Calculated properties

Crystal  Space group  Functional  Magnetic moment [μB per atom]
CsBaSb  P6_3/mmc  DFT-r2SCAN  0.0